{"compound": "Sc5Ru4Rh(101) slab", "space_group": "P4/mmm, No. 123", "system": "thickness t = 9.3 Å", "method": "HISS", "remark": "doubtful: it includes the strain energy of another functional's geometry", "surface energy [J/m2]": 2.47}
{"compound": "Hf2CoSn", "space_group": "P21/m", "system": "(100) surface, 5.4 Å film", "method": "r2SCAN+rVV10", "remark": "doubtful: it includes the strain energy of another functional's geometry", "surface energy [J/m2]": 1.62}
{"compound": "La3Au4Sn2(010) slab", "space_group": "C2/m, No. 12", "system": "thickness t = 9.4 Å", "method": "r2SCAN+SOC", "remark": "doubtful: it includes the strain energy of another functional's geometry", "surface energy [J/m2]": 1.12}
{"compound": "WMoSi2C4(11-20) slab", "space_group": "P3m1, No. 156", "system": "thickness t = 6.2 Å", "method": "MACE-MPA-0 (machine-learned potential)", "surface energy [J/m2]": 2.24}
{"compound": "Y5PtTe4(110) slab", "space_group": "I4/mmm, No. 139", "system": "thickness t = 8.9 Å", "method": "vdW-DF-cx", "remark": "doubtful: it includes the strain energy of another functional's geometry", "surface energy [J/m2]": 0.75}
{"compound": "Mo4Rh5Zn(110) slab", "space_group": "P4/mmm, No. 123", "system": "thickness t = 5.8 Å", "method": "WC", "remark": "doubtful: it includes the strain energy of another functional's geometry", "surface energy [J/m2]": 3.15}
{"compound": "GdRu2B2(001) slab", "space_group": "Fddd, No. 70", "system": "thickness t = 9.7 Å", "method": "hybrid DFT (HSE06)", "remark": "doubtful: it includes the strain energy of another functional's geometry", "surface energy [J/m2]": 2.20}
{"compound": "Hf3Ir2CuAl3", "space_group": "P-62m", "system": "(10-10) surface, 6.2 Å film", "method": "DFT (r2SCAN)", "surface energy [J/m2]": 2.34}
{"compound": "Rb2AgRhCl6", "space_group": "P-3m1", "system": "(10-10) surface, 12.0 Å film", "method": "HISS", "remark": "doubtful: it includes the strain energy of another functional's geometry", "surface energy [J/m2]": 0.10}
{"compound": "AgCuAl(001) slab", "space_group": "P21/m, No. 11", "system": "thickness t = 8.2 Å", "method": "MACE-MPA-0 (machine-learned potential)", "surface energy [J/m2]": 1.30}
{"compound": "Ca3Ag3AsSb2(10-10) slab", "space_group": "P-62m, No. 189", "system": "thickness t = 12.7 Å", "method": "DFT (r2SCAN)", "surface energy [J/m2]": 0.86}
{"compound": "Zr2Ti3Ge4(010) slab", "space_group": "P21/c, No. 14", "system": "thickness t = 10.3 Å", "method": "hybrid DFT (HSE06)", "remark": "doubtful: it includes the strain energy of another functional's geometry", "surface energy [J/m2]": 2.23}
{"compound": "Ba2MgP2(100) slab", "space_group": "Cmc21, No. 36", "system": "thickness t = 6.6 Å", "method": "BEEF-vdW", "remark": "doubtful: it includes the strain energy of another functional's geometry", "surface energy [J/m2]": 0.88}
{"compound": "WMn2Al", "space_group": "Fm-3m", "system": "(110) surface, 6.2 Å film", "method": "SevenNet-0 (machine-learned potential)", "surface energy [J/m2]": 2.57}
{"compound": "LaSc2Ni(110) slab", "space_group": "P4/mmm, No. 123", "system": "thickness t = 4.6 Å", "method": "SevenNet-l3i5 (machine-learned potential)", "surface energy [J/m2]": 0.60}
{"compound": "Pb3CdTe4(11-20) slab", "space_group": "R-3m, No. 166", "system": "thickness t = 9.0 Å", "method": "DFT (PBEsol)", "surface energy [J/m2]": 0.28}
{"compound": "Cu2InFeSe4(100) slab", "space_group": "I-42m, No. 121", "system": "thickness t = 8.5 Å", "method": "DFT (r2SCAN)", "surface energy [J/m2]": 0.71}
{"compound": "Sc4ZrRu5(110) slab", "space_group": "P4/mmm, No. 123", "system": "thickness t = 9.0 Å", "method": "r2SCAN+SOC", "remark": "doubtful: it includes the strain energy of another functional's geometry", "surface energy [J/m2]": 2.14}
{"compound": "Cr4N(010) slab", "space_group": "Fdd2, No. 43", "system": "thickness t = 4.6 Å", "method": "PET-OMat-S (machine-learned potential)", "surface energy [J/m2]": 2.44}
{"compound": "Zr4NbC4(001) slab", "space_group": "I4/m, No. 87", "system": "thickness t = 9.3 Å", "method": "PET-OMat-S (machine-learned potential)", "surface energy [J/m2]": 1.57}
{"compound": "LuAu3", "space_group": "Pmmn", "system": "(100) surface, 4.9 Å film", "method": "SevenNet-0 (machine-learned potential)", "surface energy [J/m2]": 0.74}
{"compound": "Ba4N2HBr(11-20) slab", "space_group": "R-3m, No. 166", "system": "thickness t = 10.0 Å", "method": "HISS", "remark": "doubtful: it includes the strain energy of another functional's geometry", "surface energy [J/m2]": 0.53}
{"compound": "Sc4FeRh3(100) slab", "space_group": "I4/mmm, No. 139", "system": "thickness t = 11.2 Å", "method": "DFT (PBEsol)", "surface energy [J/m2]": 1.98}
{"compound": "ZrTi2Nb2N5(110) slab", "space_group": "I4mm, No. 107", "system": "thickness t = 8.7 Å", "method": "HSEsol", "remark": "doubtful: it includes the strain energy of another functional's geometry", "surface energy [J/m2]": 1.49}